DFT results

We ran SG4 on monoclinic AlCo2NbNiTi (space group C2/m) (remark: doubtful: the cell and its end members may not have kept one structure) and found that its ΔH_mix relative to Ti2Co2NiAl (Cmmm) and Nb2Co2NiAl (Cmmm) is 27.81 meV atom⁻¹.